DFT results

Cd₂ZnS₂Se (space group Cm, #8) was studied in PET-MAD-S 1.6 (machine-learned potential), where its formation enthalpy equals -0.85 eV atom⁻¹. Within DFT-PBEsol, YSc3O6 (space group R3) (remark: doubtful: it includes the strain energy of another functional's geometry) is found to have a formation enthalpy of -3.62 eV atom⁻¹. Cu₂ZnSnO₄ (space group P4mm, #99) was studied in DFT-r2SCAN (remark: doubtful: it includes the strain energy of another functional's geometry), where its formation enthalpy equals -0.94 eV atom⁻¹. Within PBE+D3(BJ), Mo2Re2S5Se3 (space group Pm) is found to have a formation enthalpy of -0.60 eV atom⁻¹. Pd₃Al₇ (space group Im3̄m, #229) was studied in DFT-r2SCAN, where its formation enthalpy equals -0.56 eV atom⁻¹. Within DFT-PBE, BaPbTi₂O₆ (space group R3m, #160) is found to have a formation enthalpy of -2.70 eV atom⁻¹. Within DFT (LDA), Cs₂TlFeF₆ (space group Fm3̄m, #225) is found to have a formation enthalpy of -2.52 eV atom⁻¹. Cs₃ZnBr₅ (space group I4/mcm, #140) was studied in DFT (LDA), where its formation enthalpy equals -1.87 eV atom⁻¹. Within MACE-MPA-0 (machine-learned potential), In₂AlPSb₂ (space group P3m1, #156) is found to have a formation enthalpy of -0.16 eV atom⁻¹. Within DFT (LDA), TaMoO4 (space group P21/c) is found to have a formation enthalpy of -2.63 eV atom⁻¹. SrPbTi₂O₆ (space group Pmm2, #25) was studied in DFT (LDA) (remark: doubtful: it includes the strain energy of another functional's geometry), where its formation enthalpy equals -3.13 eV atom⁻¹. CdZn3Se4 (space group P3m1) was studied in PBE+D3 (remark: doubtful: it includes the strain energy of another functional's geometry), where its formation enthalpy equals -0.66 eV atom⁻¹.